First-principles data

Q: What does rev-vdW-DF2 give for PbWS2Se2 (P2/m, monoclinic) (under uniaxial strain of -1.6% in the [001] direction)?
A: The maximum distance from W to its first-shell neighbors is 2.510 Å and the ⟨ε_⊥⟩ is 0.636 %.

Q: What does GW (G0W0@PBE) give for cuprite Cu2O (uniaxially strained by +4.5% along [110], zero transverse strain)?
A: The calculated band-gap energy is 1.17 eV.
In experiments on unstrained Cu2O (Pn-3m), the band gap is 2.0 eV (0 K).

Q: What does DFT-PBE give for CsAgO (I4/mmm, tetragonal) (lattice parameters set to RbAgO values)?
A: The harmonic mean of the directional hole effective masses is 1.804 m_e.

Task: estimate the DFT-PBEsol result for Ba2ZrTiO6 (Pmm2, orthorhombic).
Answer: calculated density 6.162 g/cm³, average nearest-neighbor distance 2.134 Å, a-axis lattice constant 4.093 Å, lattice parameter b 8.091 Å, c-axis length 4.148 Å and Ba-site bond length averaged over the 8 nearest neighbours 2.858 Å

Task: estimate the WC result for CdIn2Se2Te2 (C2).
Answer: CBM effective mass 0.09 m_e

Q: What does SevenNet-l3i5 (machine-learned potential) give for GeSb2Te4 (R-3m) (+2% uniaxial strain along [1-100], other dimensions held)?
A: The E_strained − E_unstrained is 1.326 meV/atom and the uniaxial normal stress (compression negative) is 0.719 GPa.

Q: What does DFT-PBEsol give for CSi7 (Pm)?
A: The density of electronic states g(E) within roughly 0.2 eV on either side of the Fermi level is 0.095 states/eV per atom, the Hill shear modulus is 64.77 GPa, the VRH-averaged elastic modulus E is 161.2 GPa, the ν (Hill average) is 0.245, the empirical Vickers hardness estimate is 9.780 GPa and the polycrystalline longitudinal sound velocity is 8.712 km s⁻¹.

Q: What does MS2 give for Hf2CoPt2Si4 (Imm2)?
A: The density of electronic states g(E) within roughly 0.2 eV on either side of the Fermi level is 0.525 states/eV per atom.